DFT results

When wurtzite-structure Zn0.67Mg0.33O with 4.17% cation-site occupancy by tin and 4.17% charge-compensating metal-site vacancies (stress-free, Zn28Mg16Sn2O48 SQS supercell, one configuration, monodomain) is calculated with r2SCAN (remark: the same calculation in r2SCAN+rVV10 missed its lab check), the piezoelectric coefficient d31 is -18.3 pm/V and the piezoelectric coefficient d15 is -8.3 pm/V.

When polar orthorhombic (Pca21) HfO2 with La on 12.5% of the cation sites and compensating vacancies on 3.12% of the O sites, with the dopants clustered on neighbouring sites (stress-free, Hf28La4O62 cell, single domain, axis 1 the long one and 3 along the polarization as counted from fluorite) is calculated with LDA (remark: not checked against measurements; the polar phase is strongly distorted; uncertain, as one strain is very soft), the piezoelectric coefficient d31 is 2.3 pm/V, the piezoelectric coefficient d32 is -6.6 pm/V, the piezoelectric coefficient d15 is 14.2 pm/V and the piezoelectric coefficient d24 is 131.7 pm/V.

We ran r2SCAN+rVV10 on polar orthorhombic ZrO2 (space group 29) with cation-site Lu at 12.5% and compensating O vacancies on 3.12% of the O sublattice (fully relaxed (zero stress), one Zr28Lu4O62 SQS realization, single ferroelectric domain, Voigt axes 1 ∥ long lattice vector and 3 ∥ P counted from fluorite) (remark: not checked against measurements; uncertain, as one strain is very soft) and found that its piezoelectric coefficient d31 is 2.9 pm/V, its piezoelectric coefficient d32 is -5.2 pm/V, its piezoelectric coefficient d15 is -1.5 pm/V and its piezoelectric coefficient d24 is 24.4 pm/V.

We ran r2SCAN+rVV10 on wurtzite-structure GaN with 18.8% cation-site occupancy by hafnium and 6.25% charge-compensating metal-site vacancies (stress-free, Ga36Hf9N48 SQS supercell, one configuration, monodomain) (remark: this method missed its lab check) and found that its piezoelectric coefficient d31 is -3.3 pm/V and its piezoelectric coefficient d15 is -3.7 pm/V.

When polar orthorhombic (space group No. 29) Hf0.5Zr0.5O2 co-substituted with Gd (12.5% of cation sites) and Ce (6.25% of cation sites) plus compensating O-site vacancies (3.12% of O sites) (fully relaxed (zero stress), one Hf13Zr13Gd4Ce2O62 SQS realization, single ferroelectric domain, Voigt axes 1 ∥ long lattice vector and 3 ∥ P counted from fluorite) is calculated with HSE06 (remark: not checked against measurements; the polar phase is strongly distorted; a more distorted form of the stress-free polar phase is lower), the piezoelectric coefficient d31 is 6.1 pm/V, the piezoelectric coefficient d32 is -1.9 pm/V, the piezoelectric coefficient d15 is 3.3 pm/V and the piezoelectric coefficient d24 is 14.7 pm/V.